Calculated properties

* a 5-layer stack of WS2 in AbA BcB AbA CaC AbA stacking, sites lettered from the bottom, anions in capitals: HSE06 on r2SCAN+rVV10 geometries (remark: not checked against measurements) mean electrostatic potential at layer 2's atoms minus layer 1's (from the bottom) -41.2 mV, mean electrostatic potential at layer 3's atoms minus layer 2's (from the bottom) 49.1 mV, mean electrostatic potential at layer 4's atoms minus layer 3's (from the bottom) 48.9 mV, mean electrostatic potential at layer 5's atoms minus layer 4's (from the bottom) -54.2 mV
* a 5-layer stack of WSe2 in AbA BcB CbC AcA CaC stacking, sites lettered from the bottom, anions in capitals: HSE06 on r2SCAN+rVV10 geometries (remark: not checked against measurements) mean electrostatic potential at layer 2's atoms minus layer 1's (from the bottom) -36.4 mV, mean electrostatic potential at layer 3's atoms minus layer 2's (from the bottom) 0.1 mV, mean electrostatic potential at layer 4's atoms minus layer 3's (from the bottom) 44.4 mV, mean electrostatic potential at layer 5's atoms minus layer 4's (from the bottom) -7.2 mV
* 5-layer stack of BN in Ab Bc Ca Ab Bc stacking, anion positions in capital letters, lowest atomic plane first: rev-vdW-DF2 (remark: not checked against measurements) mean electrostatic potential at layer 2's atoms minus layer 1's (from the bottom) 163.0 mV, mean electrostatic potential at layer 3's atoms minus layer 2's (from the bottom) 143.1 mV, mean electrostatic potential at layer 4's atoms minus layer 3's (from the bottom) 140.1 mV, mean electrostatic potential at layer 5's atoms minus layer 4's (from the bottom) 108.0 mV
* AbA BcB CaC van der Waals homostructure of 3 MoS$_2$ layers, anion positions in capital letters, lowest atomic plane first: r2SCAN+rVV10 (remark: not checked against measurements) mean electrostatic potential at layer 2's atoms minus layer 1's (from the bottom) -46.9 mV, electron transfer upward from layer 1 to layer 2 1.67 ×10¹² cm⁻², mean electrostatic potential at layer 3's atoms minus layer 2's (from the bottom) -61.9 mV, electron transfer upward from layer 2 to layer 3 1.78 ×10¹² cm⁻²